DFT results

We ran transition-state theory on optB88-vdW//r2SCAN+rVV10 on (diisopropylamino)silane adsorbed on a full inhibitor layer of aniline (bound by aniline → C6H6N* + ½ H2; 2.0 per nm²), less one molecule per cell, on W(110) (clean surface) (lateral cell area: 1.48 nm²) (remark: not checked against measurements; with estimated vibrations) and found that its Arrhenius activation energy E_a,des for desorption of the intact molecule, T = 250 °C is 3.13 eV, its log10(k_des/s⁻¹) for molecular desorption at 150 °C is -18.6, its log10(k_des/s⁻¹) for molecular desorption at 250 °C is -11.4 and its log10(k_des/s⁻¹) for molecular desorption at 350 °C is -6.6.

When SiH₃Cl* on Si-terminated TaSi₂(101̄2) is calculated with r2SCAN+rVV10//rev-vdW-DF2 (remark: the same calculation in rev-vdW-DF2 missed its lab check), the E_ads (negative if bound) is -1.03 eV and the E_form (ref. SiH₄(g), HCl(g), H₂(g)) is -1.82 eV.

We ran r2SCAN+rVV10 on the reaction InCl3(py)* + pyridine(g) → InCl3(py)2* (py = pyridine) at a top In atom (originally bonded to 5 O) on bare bixbyite In2O3(111) (1.78 nm² cell) (remark: not checked against measurements; a state may be metastable) and found that its energy change on ligand uptake is -1.20 eV.

We ran HSE06 hybrid DFT on a Ca_Hf center in monoclinic HfO₂ [P2₁/c] (defect charge of -2) and found that its Ca–O distance (4th nearest O atom) is 2.31 Å, its Ca–O stretching force constant for the 4th nearest O atom is 2.3 eV/Å², its Ca–O distance (5th to 6th nearest O atoms) is 2.34 Å, its Ca–O stretching force constant for the 5th to 6th nearest O atoms is 1.9 eV/Å², its Ca–O distance (7th nearest O atom) is 2.39 Å and its Ca–O stretching force constant for the 7th nearest O atom is 1.1 eV/Å².